Simulation summary

PBEsol predicts that HfNi$_4$Sn (F$\bar{4}$3m, #216) (biaxially strained by +1% in the (001) plane) has a density of states N(E) averaged over approximately E$_F$ ± 0.2 eV of 0.878 states/eV per atom, an E$_{strain}$ of 1.926 meV per atom and a half-trace of the in-plane stress tensor (compression negative) of 2.418 GPa.
revPBE gives Ba$_2$CdGeO$_5$ (Pmm2, #25) a density of states N(E) averaged over approximately E$_F$ ± 0.2 eV of 0.168 states/eV per atom.
PBE predicts that CoCu (P3m1, #156) (biaxially strained by +0.75% in the (0001) plane) has a density of states N(E) averaged over approximately E$_F$ ± 0.2 eV of 0.705 states/eV per atom, a spin polarisation near the Fermi level of -53.51 %, a largest atomic spin magnetic moment of 1.654 Bohr magnetons, an E$_{strain}$ of 1.410 meV per atom and a half-trace of the in-plane stress tensor (compression negative) of 2.703 GPa.
PBE predicts that WTaSeTe$_3$ (P3m1, #156) has a density of states N(E) averaged over approximately E$_F$ ± 0.2 eV of 0.520 states/eV per atom.
PBEsol predicts that a 2D sheet of copper(II) telluride (CuTe) (remark: doubtful) has a density of states N(E) averaged over approximately E$_F$ ± 0.2 eV of 0.315 states/eV per atom.
PBE gives MoWO$_5$ (Amm2, #38) (in the unit cell of TiWO$_5$) a density of states N(E) averaged over approximately E$_F$ ± 0.2 eV of 0.422 states/eV per atom.
MS2 gives iron arsenide (FeAs) (Fm$\bar{3}$m, #225) (remark: not the ground state) a density of states N(E) averaged over approximately E$_F$ ± 0.2 eV of 1.164 states/eV per atom, an average band velocity magnitude at E$_F$ of 4.234 10⁵ m/s, a spin polarisation near the Fermi level of -56.88 % and a largest atomic spin magnetic moment of 2.360 Bohr magnetons. Experimentally, FeAs (MnP type) has an ordered moment of 0.5 μB (for Fe, helical magnetic structure).
PBE predicts that Ni$_3$PdIn$_2$ (I4mm, #107) has a density of states N(E) averaged over approximately E$_F$ ± 0.2 eV of 0.518 states/eV per atom.
rev-vdW-DF2 predicts that Pb$_3$HgNbP$_4$ (P$\bar{4}$3m, #215) (at 8 gigapascals) has a density of states N(E) averaged over approximately E$_F$ ± 0.2 eV of 0.400 states/eV per atom.
r2SCAN gives titanium monoselenide (TiSe) (P6$_3$/mmc, #194) a density of states N(E) averaged over approximately E$_F$ ± 0.2 eV of 0.557 states/eV per atom and an average band velocity magnitude at E$_F$ of 2.757 10⁵ m/s.
PBEsol gives PtPdSnSi (Pmc2$_1$, #26) (in the unit cell of PtPdGeSi) a density of states N(E) averaged over approximately E$_F$ ± 0.2 eV of 0.204 states/eV per atom.
PBE predicts that ZnSnBi$_2$ (R3m, #160) (+1.5% shear, axes [11$\bar{2}$0] and [0001]) has a density of states N(E) averaged over approximately E$_F$ ± 0.2 eV of 0.169 states/eV per atom, an average band velocity magnitude at E$_F$ of 5.765 10⁵ m/s, an E$_{strain}$ of 0.278 meV per atom and a shear stress τ of 0.185 GPa.